Calculated properties

| Crystal | Symmetry | Theory | Volume per atom [A^3/atom] |
|---|---|---|---|
| LiHgN | R3m | r2SCAN meta-GGA | 15.4 |